Calculated properties

crystal; symmetry; system; functional; result; experiment
ZnSnSbAs; Cc; -; r2SCAN+rVV10; formation energy -0.15 eV/atom; -
GaAl3As4; I-43m; -; hybrid DFT (HSE06); calculated band gap 2.08 eV; Ga0.25Al0.75As (alloy, F-43m): band gap = 2.0 eV (300 K, indirect, Schottky barrier photoresponse)
LiIn(CO3)2; R-3; (0001) face; DFT (r2SCAN); γ_surf 0.38 J m⁻²; -
BaAl2Si2; I4/mmm; (001) face; RPBE; RPBE-calculated hydrogen adsorption energy ΔE_H* 0.23 eV; -
Pb7GeO16; Immm; -; DFT (r2SCAN); "density 9.11 g/cm^3; energy relative to the most stable decomposition products 40 meV per atom; cohesive energy per atom 3.87 eV/atom"; -
W7Mo; R-3m; interstitial F; DFT (r2SCAN); "binding energy E_b of one inserted F atom -2.33 eV; effective volume of one added fluorine atom 11.2 Å³; change in total magnetization of the cell upon insertion of one F atom 0.00 μ_B"; -
In3PS3; Pmn2_1; -; r2SCAN+rVV10; "density 4.27 g/cm^3; energy relative to the most stable decomposition products 59 meV per atom; cohesive energy per atom 3.55 eV/atom"; In3PS3 (cubic): density = 4.99 g/cm³
AgSn3Te4; R-3m; -; r2SCAN+rVV10; mean atomic volume 29.3 A^3/atom; -